First-principles data

[DFT-PBEsol] Hf2SiGeO8 [C222]: bulk modulus = 195 GPa
[DFT-HSE06] Na2MoO2Te2 [C2/c]: bulk modulus = 12 GPa
[PET-OMAD-S (machine-learned potential)] Sr2La2Ag2Se5S [C2/m]: bulk modulus = 39 GPa
[BEEF-vdW] InB2AsSb2 [P3m1]: bulk modulus = 37 GPa
[DFT-PBEsol] YScZn2Ga2 [P-3m1]: bulk modulus = 87 GPa
[DFT-r2SCAN] ZrOSe [P4/nmm]: bulk modulus = 151 GPa
[MACE-MPA-0 (machine-learned potential)] VAu [P4/mmm]: bulk modulus = 159 GPa
[AFQMC] KBaP [F-43m]: bulk modulus = 26 GPa
[PET-MAD-S 1.6 (machine-learned potential)] Ta2ZrSi2C5 [P3m1]: bulk modulus = 195 GPa
[DFT-PBEsol] NiAgSn8 [C222]: bulk modulus = 62 GPa
[SevenNet-l3i5 (machine-learned potential)] AgVGe [P4/nmm]: bulk modulus = 113 GPa
[HSE12s] TaGeAs [P3212]: bulk modulus = 164 GPa